Computed values

Cu2CdSnS4 (Pmn21), Br substituting for S (site 1 of 3), 1 in 16 by SevenNet-l3i5 (machine-learned potential) => ΔE_sub 0.10 eV
Y6CuSe3S2 (C2/m), (010) surface, 17.8 Å film by DFT (LDA) => vacuum work function 3.07 eV